| Formula | Symmetry | Method | Energy offset between the first and second valence bands [eV] |
|---|---|---|---|
| Ca3BN2I3 | R32 | r2SCAN+rVV10 | 0.00 |
| As4 Ge1 K2 Mg3 | C222, orthorhombic | r2SCAN+rVV10 | 0.16 |
| O4 Se1 Sn1 | Ima2, orthorhombic | r²SCAN | 0.00 |
| C$_{8}$H$_{5}$NO$_{5}$ | P2$_{1}$/c, monoclinic | r2SCAN+rVV10 | 0.00 |